Crystal & Space group & Case & Method & Remark & Result \\
\hline
TiSi$_{2}$ & Fddd, No. 70 & S interstitial defect (S$_\text{i}$), lattice parameters ordered a < b < c & r2SCAN meta-GGA & not checked against measurements; a host atom left its site as it relaxed & formation energy relative to that of S's most stable site (extreme Ti-rich limit, where a native defect costs no energy) 3.72 eV; formation energy relative to that of S's most stable site (extreme Si-rich limit, where a native defect costs no energy) 1.89 eV; formation energy relative to that of S's most stable site (chemical potentials midway between their two extremes) 2.80 eV \\
CuAl$_{2}$ & I4/mcm, No. 140 & S interstitial defect (S$_\text{i}$) & DFT (PBEsol) & not checked against measurements & formation energy relative to that of S's most stable site (extreme Cu-rich limit, where a native defect costs no energy) 0.31 eV; formation energy relative to that of S's most stable site (extreme Al-rich limit, where a native defect costs no energy) 0.00 eV; formation energy relative to that of S's most stable site (chemical potentials midway between their two extremes) 0.08 eV \\
RuAl & Pm-3m, No. 221 & S substitutional on Al (SAl) & RPBE & not checked against measurements & formation energy relative to that of S's most stable site (extreme Ru-rich limit, where a native defect costs no energy) 0.00 eV; formation energy relative to that of S's most stable site (extreme Al-rich limit, where a native defect costs no energy) 0.04 eV; formation energy relative to that of S's most stable site (chemical potentials midway between their two extremes) 0.00 eV \\
Rh & Fm-3m, No. 225 & S interstitial defect (S$_\text{i}$) & r2SCAN meta-GGA & not checked against measurements & formation energy relative to that of S's most stable site 0.80 eV \\
Au & Fm-3m, No. 225 & S interstitial defect (S$_\text{i}$) & r2SCAN meta-GGA & not checked against measurements; may not be converged with the cell's size & formation energy relative to that of S's most stable site 1.01 eV \\
W & Im-3m, No. 229 & substitutional S (SW) & DFT (PBEsol) & not checked against measurements & formation energy relative to that of S's most stable site 0.00 eV \\
MoSi$_{2}$ & I4/mmm, No. 139 & S interstitial defect (S$_\text{i}$) & RPBE & not checked against measurements; a host atom left its site as it relaxed; may not be converged with the cell's size & formation energy relative to that of S's most stable site (extreme Mo-rich limit, where a native defect costs no energy) 6.10 eV; formation energy relative to that of S's most stable site (extreme Si-rich limit, where a native defect costs no energy) 4.48 eV; formation energy relative to that of S's most stable site (chemical potentials midway between their two extremes) 4.76 eV \\
NiSi & Pnma, No. 62 & S substitutional on Ni (SNi) & RPBE & not checked against measurements & formation energy relative to that of S's most stable site (extreme Ni-rich limit, where a native defect costs no energy) 3.23 eV; formation energy relative to that of S's most stable site (extreme Si-rich limit, where a native defect costs no energy) 0.00 eV; formation energy relative to that of S's most stable site (chemical potentials midway between their two extremes) 1.36 eV \\